First-principles data

## lautite (CuAsS) in Pnma, (001) surface, slab thickness = 5.5 Å
GGA-PBE results
average nearest-neighbor distance: 2.179 Å
slab thickness d between the centres of the outermost atoms: 4.168 Å
minimum nearest-neighbour distance: 2.139 Å

## TaHfC₂ (110) in P4/mmm, slab thickness = 9.0 Å
GGA-PBEsol results
average nearest-neighbor distance: 2.186 Å
slab thickness d between the centres of the outermost atoms: 6.834 Å
minimum nearest-neighbour distance: 2.060 Å

## SnTiSr₂O₆ (100) in I4/m, slab thickness = 11.2 Å
GGA-PBEsol results
average nearest-neighbor distance: 2.046 Å
slab thickness d between the centres of the outermost atoms: 10.62 Å
minimum nearest-neighbour distance: 1.756 Å

## AgNaCl₂ (110) in P4/mmm, slab thickness = 8.3 Å
GGA-PBEsol results
average nearest-neighbor distance: 2.722 Å
slab thickness d between the centres of the outermost atoms: 5.732 Å
minimum nearest-neighbour distance: 2.642 Å

## fcc calcium (110) in Fm3̄m, slab thickness = 17.4 Å
GGA-PBEsol results
average nearest-neighbor distance: 3.813 Å
slab thickness d between the centres of the outermost atoms: 15.30 Å
minimum nearest-neighbour distance: 3.784 Å

## Hf3ZrSn4S8Se8, sheet
GGA-PBE results
average nearest-neighbor distance: 2.602 Å
out-of-plane distance between the outermost atoms: 3.263 Å
a-axis lattice constant: 13.18 Å
lattice constant b: 14.92 Å
avg. distance from Hf to its 6 NNs: 2.639 Å
avg. distance from Zr to its 6 NNs: 2.656 Å

## TaTiCN (112̄0) in R3m, slab thickness = 6.1 Å
GGA-PBEsol results
average nearest-neighbor distance: 2.050 Å
slab thickness d between the centres of the outermost atoms: 4.673 Å
minimum nearest-neighbour distance: 1.987 Å

## InSb in Pa-3, (001) surface, 4.0 Å film
GGA-PBEsol results
average nearest-neighbor distance: 2.784 Å
slab thickness d between the centres of the outermost atoms: 2.742 Å
minimum nearest-neighbour distance: 2.784 Å

## WSTe in R3m, two-dimensional (2D) nanosheet, layer count 4
PBE+D3(BJ) results
average nearest-neighbor distance: 2.524 Å
out-of-plane distance between the outermost atoms: 22.90 Å
average spacing between neighboring layers: 6.499 Å

## hexagonal hafnium diboride (112̄0), slab thickness = 10.9 Å
GGA-PBEsol results
average nearest-neighbor distance: 2.008 Å
slab thickness d between the centres of the outermost atoms: 9.504 Å
minimum nearest-neighbour distance: 1.725 Å

## CoB (cobalt monoboride) in Pnma, (100) surface, slab thickness = 10.2 Å
GGA-PBEsol results
average nearest-neighbor distance: 1.929 Å
slab thickness d between the centres of the outermost atoms: 9.092 Å
minimum nearest-neighbour distance: 1.806 Å

## CuAl (101̄0) in R3̄m, slab thickness = 7.1 Å
GGA-PBEsol results
average nearest-neighbor distance: 2.471 Å
slab thickness d between the centres of the outermost atoms: 6.190 Å
minimum nearest-neighbour distance: 2.437 Å